DFT results

Compound, Symmetry, Case, Method, Remark, Result, experiment
SnGeBiSb3Te8, Pm, -, r²SCAN, -, volume 32.5 Å³/atom, -
AuAgO, Cmme, "neutral V_Ag defect, 24-site supercell", PBEsol, -, mean outward shift of the defect site's first shell of neighbours -0.388 Å; largest shift of a host atom 0.393 Å, -
baddeleyite TiO₂ (001) surface, -, 7.4 Å thick film, PBEsol, doubtful: the reference from which the result counts may be unsound, surface energy 0.87 J/m2, "TiO2 (rutile, P42/mnm): mean surface energy 2.2 J/m² (calorimetry)"
Hf₄CN₃ (010) surface, C2/m, 8.0 Å thick film, PBEsol, -, work function 3.36 eV, -
In₂SrAs₂, P6₃/mmc, "Pb_As defect, 1 in every 12 substituted", PBEsol, doubtful, net spin moment of the cell 0.333 μB; largest spin moment on one atom 0.040 μB, -
BiCo₂Zr₂Sb, P-4m2, -, PBEsol, -, mean electron mass 1.62 m_e, -
FePd, R-3m, -, EAM (force field), -, shear modulus (Hill average) 52.84 GPa; Young's modulus (Hill average) 143.8 GPa; elastic constant C11 269.6 GPa; elastic constant C12 135.7 GPa; elastic constant C13 113.7 GPa; elastic constant C33 282.3 GPa, -
MnNa₂K₄Cl₈, I4/mmm, -, PBEsol, -, bulk modulus 19 GPa, -